Calculated properties

We ran HSE on AgLi2LaP2 (P-3m1) (+3% uniaxial strain along [0001]) and found that its lattice parameter a is 4.245 Å, its unit cell dimension c is 7.085 Å, its D_calc is 4.844 g/cm³, its average nearest-neighbor distance is 2.653 Å, its d_min(P–first shell) is 2.555 Å and its first-shell P bond distance (max.) is 3.048 Å.